Bi$_{2}$Rh$_{3}$S$_{2}$ in I2$_{1}$3, #199; r2SCAN meta-GGA; unit cell dimension a: 8.262 angstrom
gadolinium titanate pyrochlore, $\mathrm{P_{O}}$ (next to 4 Gd), site fraction 1/28; DFT (PBEsol); unit cell dimension a: 10.36 angstrom; average bond length at the dopant site (4 nearest neighbors): 2.614 angstrom; lattice volume change on a per-atom basis: 6.898 %
HfMg$_{2}$Zn$_{3}$, (101)-oriented film, ≈12-Å-thick layer, film plane {310} in the underlying cubic frame; DFT (PBEsol); unit cell dimension a: 3.140 angstrom; unit-cell parameter b: 10.84 angstrom; average nearest-neighbour interatomic distance: 2.798 angstrom; thickness d from the bottommost to the topmost atom: 11.42 angstrom
B$_{3}$Ba$_{4}$N$_{6}$Na in Im-3m, #229, $\mathrm{Y_{Ba}}$, site fraction 1/16; r2SCAN meta-GGA; unit cell dimension a: 7.861 angstrom; average bond length at the dopant site (6 nearest neighbors): 2.479 angstrom; lattice volume change on a per-atom basis: -1.978 %
SrAuBi2, (100) film, about 7 Å thick (on the ordered crystal's own axes); DFT (PBEsol); unit cell dimension a: 4.738 angstrom; unit-cell parameter b: 9.893 angstrom; average nearest-neighbour interatomic distance: 3.065 angstrom; thickness d from the bottommost to the topmost atom: 5.244 angstrom
Ag$_{2}$Ba$_{4}$Ga in R-3m, #166, $\mathrm{Cd_{Ag}}$, site fraction 1/8; r2SCAN meta-GGA; unit cell dimension a: 5.805 angstrom; c-axis lattice parameter: 28.23 angstrom; average bond length at the dopant site (8 nearest neighbors): 3.612 angstrom; lattice volume change on a per-atom basis: 0.803 %
CaP$_{4}$Y$_{2}$Zr in P2/m, #10, $\mathrm{Sc_{Zr}}$, site fraction 1/4; r2SCAN meta-GGA; unit cell dimension a: 6.827 angstrom; unit-cell parameter b: 3.961 angstrom; c-axis lattice parameter: 6.902 angstrom; average bond length at the dopant site (6 nearest neighbors): 2.759 angstrom; lattice volume change on a per-atom basis: 0.362 %
Nb$_{4}$O$_{5}$ in P4$_{2}$/nmc, #137, $\mathrm{Cu_{Nb}}$, site fraction 1/16; r2SCAN meta-GGA; unit cell dimension a: 6.656 angstrom; c-axis lattice parameter: 4.822 angstrom; average bond length at the dopant site (5 nearest neighbors): 2.340 angstrom; lattice volume change on a per-atom basis: 0.076 %